Q: What does r2SCAN meta-GGA give for a Mg3Be/a-HfSiO4 gate stack (remark: a learned potential made the glass)?
A: The vacuum work function of the separated metal slab is 3.455 eV.

Q: What does HSE06 + SOC give for the junction between In0.4375Al0.5625As0.625Sb0.375 and InGaSb (In fraction 0.4375), (001) orientation, at the in-plane lattice constant of Al0.5Ga0.5Sb?
A: The conduction band discontinuity ΔE_c (positive if higher in In0.4375Ga0.5625Sb) is -0.068 eV, the valence band discontinuity ΔE_v (positive if higher in In0.4375Al0.5625As0.625Sb0.375) is -0.588 eV, the calculated energy gap of In0.4375Al0.5625As0.625Sb0.375 is 0.969 eV and the calculated energy gap of In0.4375Ga0.5625Sb is 0.313 eV.